Simulation summary

Q: What does r2SCAN give for Rb3ReO5 in P2_12_12_1?
A: The theoretical direct gap Eg^dir is 3.30 eV.

Task: estimate the r2SCAN+rVV10 result for TlIn7S8 in R3m.
Answer: K0 31 GPa

Task: estimate the r2SCAN result for Ba2ZrTeO6 in Fm-3m.
Answer: V/N 15.5 Å3/atom

Task: estimate the DD-r2SCANH with spin-orbit coupling result for LiAsP2S6 in R3.
Answer: theoretical bandgap energy 2.67 eV

Task: estimate the r2SCAN+rVV10 result for BeAl2Se4 in Pmn2_1.
Answer: V/N 22.3 Å3/atom

Task: estimate the r2SCAN result for Hf3N4H in P4mm.
Answer: reflectance difference between polarizations at 633 nm 1 points, mean interband contribution to Im ε between 800 and 2500 nm 0.9, mean absorption cross section per unit volume of a small sphere in water at wavelengths from 700 to 1350 nm 32.0 μm² per μm³ and mean absorption cross section per unit volume of a small sphere in water at wavelengths from 400 to 700 nm 8.3 μm² per μm³

Q: What does the Boltzmann equation for a metal (on r2SCAN's electron-phonon coupling, with PBEsol's spin-orbit correction) give for Pd2CuSn4 in R-3m (spin-orbit: if heavy)?
A: The ρph(300 K) from r2SCAN with any SOC correction is 14.91 uOhm cm, the ρph(300 K) along the most conductive axis is 13.13 uOhm cm, the ratio of the largest to the smallest principal resistivity is 1.56, the electron mean free path λ at 300 K (r2SCAN, with any SOC correction) is 9.2 nm, the electron transport relaxation time τtr at 300 K (Drude model, r2SCAN, incl. any SOC correction) is 8.8 fs and the ρ(300 K) for 8 nm × 8 nm wire (r2SCAN, SOC-corrected where applicable) is 27.7 uOhm cm.

Q: What does r2SCAN give for CsZnInTe3 in C2/c (temperature: 300)?
A: The LTC in the direction of easiest heat flow at 300 K from the phonon Boltzmann equation at the r2SCAN level is 0.41 W m-1 K-1, the mean κ_lat at 300 K with no phonon–isotope scattering (r2SCAN phonon BTE) is 0.34 W m-1 K-1, the 4-phonon to total scattering rate ratio for heat-carrying modes (phonon BTE, r2SCAN, 300 K) is 25.8 %, the phonon mean free path at 50% cumulative lattice thermal conductivity at 300 K (BTE, r2SCAN) is 5.1 nm, the lattice contribution to the thermal conductivity along a at 300 K (Boltzmann transport, r2SCAN functional) is 0.40 W m-1 K-1 and the r2SCAN lattice thermal conductivity κL in the b direction at 300 K from the phonon Boltzmann equation is 0.40 W m-1 K-1.

Task: estimate the r2SCAN result for NaLi11Ag6BiSb5 in P-4m2.
Answer: V/N 18.7 Å3/atom

Task: estimate the r2SCAN+rVV10 result for MgGeN2 in Pca21.
Answer: ΔEf -0.78 eV per atom

Task: estimate the HSE06 result for PbRh2TiO6 in C2/m.
Answer: theoretical direct gap Eg^dir 3.03 eV

Q: What does r2SCAN give for the (01-14) surface of Sc6N7 in P-3m1?
A: The E_vac − EF is 2.89 eV.

Q: What does HSE06 give for ordered Hg0.25Cd0.75Sb0.75As0.5P0.75 in P2_1?
A: The V/N is 29.0 Å3/atom.

Task: estimate the r2SCAN+D4 result for Pt2Rh3O6 in P-3m1.
Answer: ΔEf -0.73 eV per atom

Task: estimate the r2SCAN with the gap of HSE06, with independent particles result for In2Nb4O11 in R-3c.
Answer: k_film(248 nm) 1.64 and real part of the film's complex refractive index at 248 nm 2.83

Task: estimate the r2SCAN result for HfTaN2 in R-3m.
Answer: K0 316 GPa

Task: estimate the strained cells' stresses (r2SCAN) result for Zn2InSbO6 in R3 (temperature: 300, bands: hse06, carriers: electrons, doping: 19).
Answer: longitudinal elastic constant cl (input to AMSET) 242 GPa

Task: estimate the r2SCAN+rVV10 result for the (121) surface of ordered Cd0.5Zn0.5SnAs2 in I-4.
Answer: surface energy γ 0.75 J/m2

Q: What does r2SCAN give for CaSi3F in P-3m1?
A: The V/N is 18.9 Å3/atom.

Q: What does strained cells' stresses (r2SCAN+rVV10) give for NbSeBr3 in P2/c?
A: The longitudinal elastic constant cl (input to AMSET) is 26 GPa.

Task: estimate the G0W0 from r2SCAN (with r2SCAN's spin-orbit coupling added) result for SrPb2SeS2 in Immm.
Answer: theoretical minimum direct band gap (G0W0+SOC) 1.74 eV and theoretical energy difference between the lowest direct and fundamental quasiparticle gaps (G₀W₀ including spin–orbit coupling) 0.00 eV

Task: estimate the HSE06+D3 result for MoTe2 in P63/mmc.
Answer: optical permittivity ε_opt 16.43, lowest zone-centre optical mode frequency 37 cm-1 and highest optical phonon frequency for q → 0 including the nonanalytic term 314 cm-1
When it is measured, the electronic permittivity is 20.3 (2H, in the basal plane, infrared reflectivity).

Q: What does r2SCAN give for the (10-14) surface of FeRu3Si4 in R-3m (no spin)?
A: The E_vac − EF is 4.66 eV.

Q: What does r2SCAN give for Mn3FeNi6 in Pm?
A: The mass density is 8.16 g/cm³, the formation energy ΔEcp relative to the most competing phases is 51 meV per atom, the cohesive energy is 4.40 eV per atom and the N(EF) is 0.39 per eV per atom.

Task: estimate the Boltzmann equation in r2SCAN result for Pb4Sn2TaAsO13 in Pc.
Answer: off-diagonal share of κ_lat at 300 K with the r2SCAN meta-GGA 54 %, κL anisotropy (max/min) at 300 K from the r²SCAN phonon BTE 1.09, lattice thermal conductivity along the least conductive direction at 300 K (BTE, r2SCAN) 1.16 W m-1 K-1, r2SCAN average phonon linewidth-to-frequency ratio at 300 K 3.9 % and direction-averaged lattice contribution to the thermal conductivity at 300 K from Boltzmann transport theory at the r2SCAN level 1.20 W m-1 K-1

Q: What does HSE06 give for Ir2Pt3P10 in P21/c?
A: The theoretical direct gap Eg^dir is 1.47 eV and the theoretical band gap including spin-orbit coupling is 1.20 eV.

Q: What does r2SCAN linear response give for FeCo2Ni3Pt3 in C2 (transition: Curie)?
A: The mean-field Curie temperature from linear-response theory is 1398 K, the Curie-Weiss temperature from linear response is 1361 K, the magnon bandwidth from linear-response theory is 310 meV and the Dsw (linear response) is 686 meV Å².

Task: estimate the HSE06 result for Gd3AlTa4O12 in Pm.
Answer: ΔEf -2.97 eV per atom

Task: estimate the HSE06 result for Al2SiO5 in Pnnm.
Answer: theoretical direct gap Eg^dir 6.86 eV, mass density 3.15 g/cm³ and formation energy ΔEcp relative to the most competing phases -3 meV per atom
When Al2SiO5 (Pnnm) is measured, the band gap is 9.2 eV (andalusite, 300 K, normal-incidence specular reflectance) and the density is 3.18 g/cm³ (andalusite, specific gravity of mineral).

Q: What does r2SCAN+rVV10 give for BiInS3 in Pnma?
A: The ΔEf is -0.62 eV per atom.

Q: What does HSE06+D3 give for NbReSe4 in Pmma?
A: The theoretical bandgap energy is 0.75 eV.

Q: What does r2SCAN give for TaRuP in F-43m?
A: The theoretical bandgap energy is 0.77 eV.